DFT results

| Formula | System | Theory | Remark | Result |
|---|---|---|---|---|
| splitting of surface-bound BF into adsorbed boron and fluorine atoms on Mo(111) | - | rev-vdW-DF2 | not checked against measurements | reaction energy for separately adsorbed reactants and products -0.12 eV |
| clean Si(001)-(2×1) with rebonded SB steps | reaction AsH2C(CH3)3(g) → AsHC(CH3)3* + H* (dissociative adsorption) at the two atoms of the upper terrace's last dimer (bare Si and bare Si), in-plane supercell area 4.73 nm² | HSE06-D3(BJ)//r2SCAN+rVV10 | not checked against measurements; a bare dimer is flat rather than buckled in some state; a structure isn't fully relaxed; the steps were kept buckled, though a level form with spins is lower in some methods | energy of the product relative to the separated reactants -2.66 eV |
| surface reaction CHOH_ads → HCO_ads + H_ads on TiN(100), N/Ti termination | - | RPBE//rev-vdW-DF2 | not checked against measurements | reaction energy for separately adsorbed reactants and products -0.09 eV |
| reaction AlH(iPr-amd)* → AlH* + iPr-amd* on Co(0001) | iPr-amd: N,N'-diisopropylacetamidinate | r2SCAN+rVV10//rev-vdW-DF2 | this method puts whole depositions too far uphill | reaction energy for separately adsorbed reactants and products -0.31 eV |
| clean Ru(0001) | reaction HfCp(NMe2)3 → C11H22HfN3* + H* (by C-H scission; HfCp(NMe2)3 = (cyclopentadienyl)tris(dimethylamido)hafnium) at a full inhibitor layer of methanesulfonic acid (bound by MeSO3H → CH3SO3* + ½ H2; 5.7 per nm²), less one molecule per cell,, in-plane cell area 1.57 nm² | rev-vdW-DF2//r2SCAN+rVV10 | not checked against measurements; a product has no bond to the surface, and might desorb; the inhibitors move aside, over an unknown barrier | reaction energy before product desorption, relative to the separated reactants -0.84 eV |
| SiCl2N(CH3)2* → N(CH3)2* + SiCl2* over the Si-terminated (011) facet of PtSi (b < a < c) | - | RPBE//rev-vdW-DF2 | not checked against measurements | reaction energy for separately adsorbed reactants and products -0.05 eV |
| clean Y2O3(111) surface of the bixbyite phase | etch step HF(g) → F (on 3 Y) + H (on 1 O) (HF splitting its H-F bond, starting over Y and O), 1.94 nm² slab cell | ωB97M-V//r2SCAN+rVV10 | not checked against measurements | E(product) − E(separated reactants) -3.18 eV |
| the reaction MoO2Cl2* + H* → MoO2Cl* + HCl* on Si-terminated hexagonal MoSi2(10-11) | - | optB88-vdW//rev-vdW-DF2 | this method puts whole depositions too far uphill | reaction energy for separately adsorbed reactants and products 0.99 eV |
| CH3CH_ads → CH3C_ads + H_ads on aluminum-terminated Al3Ta(110) | - | RPBE//rev-vdW-DF2 | not checked against measurements | reaction energy for separately adsorbed reactants and products 0.75 eV |
| a-Al2O3 slab with 7.2 surface OH per nm² | reaction OH* + EtSH → SEt* + H2O (EtSH = ethanethiol), in-plane cell area 1.11 nm² | HSE06-D3(BJ)//r2SCAN+rVV10 | not checked against measurements; one patch of a glass that a learned potential made; other bonds change too; the slab has a lower form | reaction energy before product desorption, relative to the separated reactants -0.26 eV; ΔE_rxn (separated reactants → separated products) 0.77 eV; product desorption energy 1.02 eV |
| the reaction CCC* → C2* + C* on Si-terminated Mo3Si(110) | - | RPBE//rev-vdW-DF2 | not checked against measurements | reaction energy for separately adsorbed reactants and products 0.32 eV |
| a-SiO2 slab with 4.1 surface OH per nm² | reaction [C2H2N3]* + Ru(EtCp)2 → EtCp* + [C2H2N3]Ru(EtCp) (Ru(EtCp)2 = bis(ethylcyclopentadienyl)ruthenium) at a full inhibitor layer of 1,2,4-triazole (bound by triazole + OH* → C2H2N3* + H2O; 3.4 per nm²), less one molecule per cell,, in-plane cell area 1.45 nm² | rev-vdW-DF2//r2SCAN+rVV10 | not checked against measurements; one patch of a glass that a learned potential made; the by-product is still bonded; the slab has a lower form | reaction energy from separated reactants to an intermediate with the byproduct still bound 1.28 eV |
| amorphous SiO2 with one OH group per six Si atoms (Si36O75H6 model) | reaction Si-OH + NH3 → Si-NH2 + H2O of one molecule with one Si-OH bond, local environment of one typical 1.61 Å bond: 4 O around the attacked Si, 1 H and 1 Si on the leaving O, whose remaining bond makes 119° with that bond | PBE0-D3(BJ) on r2SCAN+rVV10 geometries | the same calculation in r2SCAN+rVV10 missed its lab check on reaction energies; the glass is a bond-switching model | ΔEr (free gas + empty glass → reacted glass + free gaseous byproduct, < 0 if favorable) 0.37 eV |
| Sc(C2H5)Cl2(a) → ScCl2(a) + C2H5(a), Al3Sc(111), Al/Sc termination | - | RPBE//rev-vdW-DF2 | this method puts whole depositions too far uphill | reaction energy for separately adsorbed reactants and products 0.09 eV |
| hydrogenated amorphous silicon-carbon alloy (a-SiC:H) with 42 at.% H (model composition Si40C44H60) | reaction Si-Si + HF → Si-F + H-Si of one molecule with one Si-Si bond, for a typical Si–Si bond of 2.48 Å, with 3 C and 1 Si neighbors on the attacked atom and 3 C and 1 Si on the leaving atom, whose other bonds make angles of 99°, 107° and 110° with this bond | r2SCAN+rVV10 | this method missed its lab check on reaction energies; the glass is a bond-switching model | ΔE_rxn (vs. free molecule + empty glass, negative = favourable) 0.05 eV |
| the reaction CNH* → NH* + C* on Al-terminated θ-CuAl2(001) | - | r2SCAN+rVV10//rev-vdW-DF2 | not checked against measurements | reaction energy for separately adsorbed reactants and products -1.44 eV |
| bare C54-phase TiSi2(001) | reaction Hf(NMe2)4 → C8H23HfN4* + H* (by C-H scission; Hf(NMe2)4 = tetrakis(dimethylamido)hafnium) at a full inhibitor layer of 3-hexyne (bound by hexyne → C6H9* + H*; 2.6 per nm²), less one molecule per cell,, in-plane cell area 1.57 nm² | rev-vdW-DF2//r2SCAN+rVV10 | not checked against measurements; the slab has a lower form | reaction energy before product desorption, relative to the separated reactants -1.49 eV |
| a-TiO2 slab with 4.1 surface OH per nm² | reaction O-H* + HfCl4 → O-HfCl3* + HCl at a full inhibitor layer of trimethoxy(propyl)silane (bound by Si(nPr)(OMe)3 + H* → SiC5H13O2* + CH4O; 2.0 per nm²), less one molecule per cell,, in-plane cell area 1.46 nm² | optB88-vdW//r2SCAN+rVV10 | not checked against measurements; one patch of a glass that a learned potential made | reaction energy before product desorption, relative to the separated reactants -1.24 eV; ΔE_rxn (separated reactants → separated products) -0.68 eV |
| biaxially strained H-covered Ge(001)-(2×1), ε = −1.5% | reaction H* + H* → H2(g) (recombinative desorption; both atoms leave one Ge atom) with both atoms from the first of two neighbouring top atoms that aren't dimerised (GeH-H and GeH-H), in-plane supercell area 2.48 nm² | rev-vdW-DF2//r2SCAN+rVV10 | not checked against measurements | reaction energy ΔEr to the isolated products 0.54 eV; surface reaction energy excluding product desorption 0.74 eV |
| decomposition of N2H4* into NH2NH* and H* over Ir(111) with MeCp preadsorbed at 1.9 × 10¹⁴ cm⁻² | slab cell with a surface area of 1.61 nm² | optB88-vdW//rev-vdW-DF2 | not checked against measurements | reaction energy for separately adsorbed reactants and products -0.15 eV |
| 4H-SiC(0001), with one OH on each top Si atom | reaction O-H* + Hf(NMe2)4 → O-Hf(NMe2)3* + HNMe2 (first ligand exchange), in-plane supercell area 0.98 nm² | ωB97M-V//r2SCAN+rVV10 | not checked against measurements; on the hexagonally stacked one of this polytype's two terraces; other bonds change too | ΔE_rxn from the separated reactants to the separated products -2.59 eV; energy of reaction from isolated reactants to adsorbed products, before any product desorbs -2.14 eV |
| SiH4* + Br* → SiH3* + HBr* step on the (110) surface of W | - | RPBE//rev-vdW-DF2 | not checked against measurements | reaction energy for separately adsorbed reactants and products 1.98 eV |
| Nb(110) with 4.9 Cl per nm² on its terrace | etch step *NbCl4 + *Cl → NbCl5(g) (the Nb is an adatom, and takes Cl from the terrace), 1.23 nm² cell | rev-vdW-DF2//r2SCAN+rVV10 | not checked against measurements; its electronic state is in doubt | reaction energy, final state the adsorbed product in its most stable form found 0.55 eV; desorption energy of the gaseous product from its lowest adsorbed form found 5.15 eV |
| IrCl(CO)3* + H* → Ir(CO)3* + HCl* on IrAl(110) (Al/Ir termination) | - | optB88-vdW//rev-vdW-DF2 | this method puts whole depositions too far uphill | reaction energy for separately adsorbed reactants and products 0.71 eV |